DFT results

zinc oxide in No. 136
functional: r²SCAN
conduction-band effective mass: 0.22 mₑ
lab value: ZnO (P63mc): electron mass = 0.24 m_e (298 K)

CrTiF5 in C2/m
functional: r2SCAN+U
conduction-band effective mass: 8.90 mₑ